{"formula": "B19 TiPd", "sg": "Pmma", "xc": "DFT-PBEsol", "energy of formation [eV/atom]": -0.57}
{"formula": "tetragonal Pd2Fe2Cr", "sg": "I4/mmm", "xc": "DFT-r2SCAN", "remark": "doubtful", "density of states within about 0.2 eV of the Fermi level [states/eV per atom]": 0.626, "spin polarisation near the Fermi level [%]": -39.10, "largest spin moment on one atom [μB]": 3.232}
{"formula": "tetragonal CuAg3Cl4", "sg": "I-42m", "case": "+1.2% equibiaxial strain in (100)", "xc": "MACE-MPA-0 (machine-learned potential)", "energy relative to the unstrained cell [meV/atom]": 0.311, "mean in-plane stress, positive in tension [GPa]": 0.167}
{"formula": "orthorhombic SnGaZn2Au4La2", "sg": "C222", "xc": "MACE-MPA-0 (machine-learned potential)", "bulk modulus [GPa]": 79}